compound	symmetry	system	method	remark	result
MnB	Cmcm	dilute Sr solute on Mn's site	DFT (r2SCAN)	-	heat of solution at saturation 7.95 eV; change of volume 16.9 Å³ per solute atom
IrEuSi₃(100)	I4mm, no. 107	IrEuSi3-terminated, with IrEuSi3 beneath	DFT (r2SCAN)	-	surface energy 1.3 J/m²
CaAgScS3	P21/m	Mg on Sc's site, in the growth that favours it most	r2SCAN with HSE06 band edges	further charges may be stable	formation energy with Fermi level in mid gap -0.30 eV
dipotassium tetrathionate (KS₂O₃)	Cc, no. 9	vacancy on the sulfur sublattice, Wyck. 4a, frac. coords. 0.38 0.14 0.84, most defect-favoring growth limit	r2SCAN with HSE06 band edges	further charges may be stable	formation energy with Fermi level in mid gap 0.52 eV
α-NaFeO2-type HfSrN₂	R3̄m, no. 166	aluminum incorporated on the hafnium sublattice, Δμ at the growth limit of lowest defect ΔHf	r2SCAN with HSE06 band edges	-	formation energy with Fermi level at valence band top (charge +3) 1.96 eV; formation energy with Fermi level at valence band top (charge +2) 2.57 eV; formation energy with Fermi level at valence band top (charge +1) 3.70 eV; formation energy with Fermi level at valence band top (charge -1) 3.65 eV
orthorhombic CoSe2	Pnnm	(010) surface, ending in Se over Co	DFT (r2SCAN)	-	moment within spheres of topmost atoms (Co) 1.19 μB
YMgGa	P-62m	Ga and Mg on each other's sites, charge: 0	DFT (r2SCAN)	-	energy to exchange two nearby atoms 1.18 eV
barium aluminum niobate (Ba₂AlNbO₆)	Fm3̄m, no. 225	thulium incorporated on the barium sublattice, Δμ at the growth limit of lowest defect ΔHf	r2SCAN with HSE06 band edges	further charges may be stable	formation energy with Fermi level at valence band top (charge +1) -0.88 eV; formation energy with Fermi level at valence band top (charge 0) 2.93 eV
Cr₀.₇₅Mn₀.₂₅As	P6₃/mmc, no. 194	randomly substituted solid solution	DFT (r2SCAN)	-	mean nearest neighbour distances (Cr–As) 2.58 Å; mean nearest neighbour distances (Mn–As) 2.59 Å
Al₂Sr₃Ge₂(011)	Immm, no. 71	terminated by a half-occupied layer of Sr, with Sr and Ge beneath	DFT (r2SCAN)	-	surface energy 0.9 J/m²
FeTh₂B₁₀(201)	Pbam, no. 55	terminated by 2 B, with B beneath	DFT (r2SCAN)	-	tensile surface stress averaged over directions 1.7 N/m
BiAuCa(111)	F4̄3m, no. 216	Ca-terminated, with Au beneath	r2SCAN+rVV10	-	work function 2.8 eV
ordered Hf₀.₅Zr₁.₅Ga(111)	Fmm2, no. 42	Zr-terminated, with Ga, Zr and Zr beneath	DFT (r2SCAN)	-	work function 3.6 eV
AlCuKF₆(010)	Pnma, no. 62	terminated by a half-occupied layer of F, with a half-occupied layer of AlF₂, a half-occupied layer of F and KCuF₂ beneath	DFT (r2SCAN)	-	moment within spheres of topmost atoms (Cu) 0.76 μB
tetragonal double perovskite barium yttrium tantalate	-	barium antisite on the yttrium site	r2SCAN with HSE06 band edges	further charges may be stable	transition level above valence band (0/-1) 1.14 eV; transition level below conduction band (0/-1) 3.93 eV
LiLa2SbO6	P21/c	(10-1) surface, ending in O over O and O, from the bulk band edges	hybrid DFT (HSE06)	-	electron affinity 1.2 eV
MoSi2-type CuHf₂(101)	-	terminated by a half-occupied layer of Cu, with Hf beneath	DFT (r2SCAN)	-	surface energy 2.2 J/m²
Bi₂Zn₂Ba₂O(101̄1)	P6₃/mmc, no. 194	terminated by a half-occupied layer of BaZn₂, with O beneath	r2SCAN+rVV10	-	outer atoms move out from slab middle (Ba) -0.29 Å; outer atoms move out from slab middle (Zn) -0.33 Å
Sb₂F₁₃(012)	P1̄, no. 2	F-terminated, with F, F, Sb, F, F, F and F beneath	r2SCAN+rVV10	The work function lies outside the usual range, so it may be wrong	work function 10.6 eV
ZrS2	R-3m	Sc on Zr's site, in the growth that favours it most	r2SCAN+rVV10 with HSE06 band edges	-	formation energy with Fermi level at valence band top (charge +1) 1.57 eV; formation energy with Fermi level at valence band top (charge 0) 1.44 eV; formation energy with Fermi level at valence band top (charge -1) 1.47 eV
alpha-aluminum(III) oxide	R3̄c, no. 167	hafnium incorporated on the aluminum sublattice paired with hafnium incorporated on the aluminum sublattice	DFT (r2SCAN)	some electrons of Hf_Al–Hf_Al(-3) may be the host's own; some electrons of Hf_Al(-2) may be the host's own	binding energy (positive if they attract) (Hf_Al(-2) + Hf_Al(-1) → Hf_Al–Hf_Al(-3)) 2.05 eV
ZrNiCu	Cmcm	neutral Ni vacancy, Ni-rich	DFT (r2SCAN)	-	unrelaxed formation energy 1.88 eV; change of net moment 0.0 μB
Mg₃BaGe₂(001)	C2/m, no. 12	Mg-terminated, with Ba beneath	DFT (r2SCAN)	-	work function 2.3 eV
C₉H₂₁P	P1̄, no. 2	small electron polaron	r2SCAN+rVV10	no self-trapped carrier was found	trapping energy 0.00 eV
rutile tin(IV) oxide	-	antimony incorporated on the tin sublattice paired with fluorine incorporated on the oxygen sublattice	DFT (r2SCAN)	-	binding energy (positive if they attract) (F_O(+1) + Sb_Sn(+1) → F_O–Sb_Sn(+2)) -0.63 eV
La₅Li₅Si₄N₁₂	P4̄b2, no. 117	vacancy on the silicon sublattice	hybrid DFT (HSE06)	-	transition level above valence band (+2/+1) 1.65 eV; transition level below conduction band (+2/+1) 1.89 eV; transition level above valence band (-2/-4) 2.28 eV; transition level below conduction band (-2/-4) 1.25 eV
zircon-type ScPO4	I41/amd	Sc vacancy	r2SCAN with HSE06 band edges	-	transition level above valence band (-2/-3) 2.12 eV; transition level below conduction band (-2/-3) 4.57 eV
monoclinic ZrO2	P21/c	Mg on Zr's site next to Nb on Zr's site	DFT (r2SCAN)	-	transition level above valence band (-1/-2) 3.65 eV; transition level above valence band (-2/-3) 4.10 eV
Al₂SiTe	I4̄2d, no. 122	tellurium self-interstitial	r2SCAN+rVV10 with HSE06 band edges	-	zero phonon line (electron capture at charge +2) 0.93 eV; relaxation energy (electron capture at charge +2) 0.08 eV; emission peak if radiative (electron capture at charge +2) 0.85 eV; emission width at 300 K (electron capture at charge +2) 0.15 eV
EuNiSi2	Cmcm	(001) surface, ending in EuNiSi2 over EuNiSi2	DFT (r2SCAN)	-	moment within spheres of topmost atoms (Eu) 6.79 μB
Ir₂La₅O₁₂(001)	C2/m, no. 12	terminated by a half-occupied layer of Ir, with 2 O beneath, from the bulk band edges	hybrid DFT (HSE06)	-	electron affinity 5.1 eV
Dy₃NdK₄Te₈	R3̄m, no. 166	neutral vacancy on the neodymium sublattice, Nd-rich regime	r2SCAN+rVV10	-	unrelaxed formation energy 7.70 eV